Calculated properties

Task: estimate the PBEsol result for Sc2PdSi2 (space group C2/m) (+1.2% uniaxial strain along [001]).
Answer: volume 17.0 Å³/atom

Q: What does PBEsol give for Ba3Y4O9 (space group R3)?
A: The volume is 16.7 Å³/atom.

Task: estimate the HSE06 result for UCoP2 (space group P4/nmm) (+1% uniaxial strain along [001]) (remark: doubtful).
Answer: energy relative to the unstrained cell 0.834 meV/atom and uniaxial stress, positive in tension 1.782 GPa

Q: What does MACE-MPA-0 (machine-learned potential) give for rhombohedral Al2InC (space group R-3m, No. 166)?
A: The formation energy is 0.04 eV/atom.

Q: What does vdW-DF-cx give for rhombohedral AlTlF6 (space group R-3, No. 148)?
A: The formation energy is -2.65 eV/atom.

As measured, unstrained ZnS (phase not stated) has an electronic permittivity of 5.1 (from n squared) and a refractive index of 2.37 (mean index). As measured, unstrained ZnS (wurtzite, P63mc) has a size of the birefringence of 0.02.
Q: What does PBEsol give for 4H-zinc(II) sulfide (uniaxial strain ∥ [0001]: +2%)?
A: The lowest optical phonon at the zone centre (negative if imaginary) is 49.98 cm⁻¹, the mean electronic relative permittivity is 6.047, the long-wavelength refractive index (mean over directions) is 2.459 and the birefringence (extraordinary less ordinary index) is 0.039.

Q: What does PBEsol give for orthorhombic CuCd5 (space group Pmmm, No. 47)?
A: The formation energy is 0.04 eV/atom.

Task: estimate the r²SCAN result for trigonal La2Cs2TeSe3 (space group P3m1, No. 156).
Answer: hole mass (harmonic mean over directions) 0.784 m_e, shear modulus (Hill average) 17.50 GPa, Young's modulus (Hill average) 44.29 GPa, elastic constant C11 55.43 GPa and elastic constant C12 20.87 GPa

Task: estimate the HSE06 result for rhombohedral Hg3Mg4Se3Te4 (space group R3m, No. 160) (same cell size and shape as Cd4Hg3Se3Te4).
Answer: theoretical band gap 0.84 eV

Q: What does HSE06 give for orthorhombic Al3Ga4Sb4As3 (space group Imm2, No. 44)?
A: The electron effective mass is 0.09 m_e.

Task: estimate the mBJ result for tetragonal CuNa5O2Te (space group P4/mmm, No. 123) (+2.4% [100]/[001] shear strain).
Answer: hole mass (harmonic mean over directions) 3.081 m_e

Q: What does DD-RSH-CAM give for rhombohedral SnCdK2Cl6 (space group R3, No. 146)?
A: The theoretical band gap is 4.25 eV.

Task: estimate the SG4 result for monoclinic Cu2NiTi (space group P2_1/m, No. 11) (+0.5% (001) biaxial strain).
Answer: theoretical band gap 0.00 eV

Q: What does PBEsol give for triclinic Sn3Ba8GeP8 (space group P1, No. 1)?
A: The electron effective mass is 0.45 m_e.

Task: estimate the PBEsol result for PdNi3S4 (space group P-43m).
Answer: volume 15.5 Å³/atom

Q: What does LDA give for tetragonal InCo6Ni (space group P4/mmm, No. 123)?
A: The magnetic moment is 1.12 μB/atom.

Task: estimate the optB88-vdW result for monoclinic Ti4Pb2O9F2 (space group C2/m, No. 12) (+1% (010) biaxial strain).
Answer: electron effective mass 1.62 m_e

Task: estimate the PBEsol result for orthorhombic Al4Se4TeS (space group Pmm2, No. 25).
Answer: volume 27.4 Å³/atom

Task: estimate the PBEsol result for tetragonal HfCdF6 (space group P4/mmm, No. 123) (P4/mmm atomic arrangement with 67% mixed pairs).
Answer: median energy of the optical transitions 11.38 eV and energy relative to the Fm-3m order 54.58 meV/atom

Task: estimate the PBEsol result for rhombohedral AgCd2RhMg4 (space group R-3m, No. 166).
Answer: volume 17.8 Å³/atom

Q: What does PBEsol+DMFT give for orthorhombic Mn2Ba3O5 (space group Immm, No. 71)?
A: The theoretical band gap is 0.00 eV.

Task: estimate the MACE-MPA-0 (machine-learned potential) result for tetragonal Mo2V5Ti (space group I4/mmm, No. 139).
Answer: elastic constant C44 13.50 GPa, Poisson's ratio (Hill average) 0.425, longitudinal speed of sound in a polycrystal 5.633 km/s, transverse speed of sound in a polycrystal 2.029 km/s and elastic Debye temperature 282.5 K

Q: What does r²SCAN give for tetragonal Al2MnV (space group P4/mmm, No. 123)?
A: The magnetic moment is 0.83 μB/atom.

In the lab, SrSnP2O8 (phase not stated) shows an optical gap of 3.76 eV (UV absorption edge, UV-Vis absorption).
Task: estimate the HSE06 result for SrSnP2O8 (space group C2/m).
Answer: theoretical band gap 5.78 eV

Task: estimate the MACE-MPA-0 (machine-learned potential) result for orthorhombic AlCuNb (space group Imma, No. 74).
Answer: lowest optical phonon at the zone centre (negative if imaginary) 95.44 cm⁻¹

Task: estimate the HSE06+D3 result for triclinic C3H3N7O3 (space group P-1, No. 2).
Answer: longest distance from H to its first shell of neighbours 1.090 Å

Task: estimate the GFN1-xTB (tight binding) result for hexagonal Ti3ScN4 (space group P6_3/mmc, No. 194).
Answer: bulk modulus 164 GPa

Q: What does r²SCAN give for trigonal AlAgBaF6 (space group P312, No. 149)?
A: The electron effective mass is 0.62 m_e.

Q: What does r²SCAN give for monoclinic Sn4GeSi3 (space group Cm, No. 8)?
A: The lattice constant a is 14.15 Å, the lattice constant b is 4.258 Å, the lattice constant c is 7.406 Å, the density is 4.773 g/cm³, the mean distance to the nearest neighbour is 2.501 Å and the β of the conventional cell is 99.88 °.

As measured, SiC (3C, F-43m) has a smallest direct gap of 6.0 eV (298 K).
Q: What does DD-PBE0 give for 36H-carborundum (space group P3m1, No. 156)?
A: The theoretical smallest direct gap is 3.888 eV.

Q: What does HSE06 give for Sn3Si3C4Ge2 (space group P3m1) (at 3 GPa)?
A: The theoretical band gap is 0.00 eV.

Q: What does HSE06 give for Co2Ni2GeSi (space group P4mm) (remark: doubtful)?
A: The volume is 12.2 Å³/atom.